compound; symmetry; system; method; remark; result
Hf4Fe; I4/m; (100) surface, 7.7 Å film; DFT-LDA; -; computed band-gap energy 0.00 eV
PbSnSSe; P2/m; Pb-site Ga (next to 4 S and 2 Se), site fraction 1/8; r2SCAN+rVV10; doubtful: the cells may differ in a second way, such as a distortion that only some of them made, so their differences needn't come from the stated change; ΔE_sub 0.76 eV
KTlSe2; I4/mcm; neutral Ne in an interstitial position, 32-atom cell, chemical potentials of the pure elements; r2SCAN-L; doubtful: it includes the strain energy of another functional's geometry; defect formation enthalpy ΔHf 1.18 eV
RhCoCuAl3; Amm2; -; DFT (PBEsol); -; minimum optical phonon frequency ω_min at the Γ point (imaginary modes negative) 85.86 cm^-1
Sr2Pt4Al3Si; C222; -; r2SCAN-L; -; DOS within ~0.4 eV of EF 0.492 states/eV per atom
Ni3Sn2Sb; Cmcm; (100) surface, 5.9 Å film; HSE06 hybrid DFT; doubtful; DOS within ~0.2 eV of EF 0.284 states/eV per atom
(11-20)-oriented CdInSbS surface; R3m; t_film = 6.6 Å; DFT (PBEsol); -; surface formation energy 0.35 J/m^2
BaMg4Ge3; P4/mmm; neutral Ge vacancy (8-fold site), 32-atom cell, from the pure elements; r2SCAN meta-GGA; -; defect formation enthalpy ΔHf 2.61 eV
Co3Zn; P-6m2; -; r2SCAN+rVV10; -; net spin moment 1.30 Bohr magnetons per atom
Sc4GeAsTe2; P2/m; As-site Sb, site fraction 1/4; DFT-LDA; -; DOS within ~0.4 eV of EF 0.366 states/eV per atom
Ga7Te10; R32; Te-site Cl (site 1 of 5), site fraction 1/20; rev-vdW-DF2; doubtful: it includes the strain energy of another functional's geometry; ΔE_sub -0.48 eV
Rh2Co; -; slab model of the (0001) surface, thickness ≈ 13 Å, indexed as {111} in the underlying cubic cell, Ag substituted for the outermost Rh; MS-PBEl; doubtful; net spin moment 0.84 Bohr magnetons per atom